Calculated properties

r²SCAN on r²SCAN+rVV10 geometries predicts that 2H-MoSe2 (P63/mmc) with P on 1.56% of the Se sites (5.0×10²⁰ cm⁻³) (bulk layered crystal, periodic array of neutral dopants, at the undoped r2SCAN+rVV10 lattice, no spin-orbit coupling) (remark: not checked against measurements) has a spin splitting of the valence band edge (minority minus majority) of 0.017 eV.

HSE06 on r²SCAN+rVV10 geometries gives Ta-doped 2H-WSe2 (P63/mmc, 12.5% of W sites substituted, 2.0×10²¹ cm⁻³) (layered bulk, neutral dopants in a periodic supercell, undoped r2SCAN+rVV10 lattice parameters, without SOC) (remark: not checked against measurements; unreliable, as the coarse k-mesh may polarize the carriers falsely) a spin splitting of the valence band edge (minority minus majority) of 0.152 eV and a spin splitting of the conduction band edge (minority minus majority) of 0.018 eV.

HSE06 on r²SCAN geometries predicts that C-substituted GaAlAs2 (P-4m2, 12.5% of the Ga sublattice, dopant concentration 1.4×10²¹ cm⁻³) (ordered alloy, neutral dopants in a periodic supercell, undoped r2SCAN lattice parameters, without SOC) (remark: not checked against measurements; unreliable, as the coarse k-mesh may polarize the carriers falsely; its carriers are neither clearly free nor bound) has a spin splitting of the valence band edge (minority minus majority) of 0.015 eV.